DFT results

GaAlAsP (Pmc21) | WC | alloy formation enthalpy from the Pmc21 parent compounds GaAlAs₂ and GaAlP₂ 2.775 meV per atom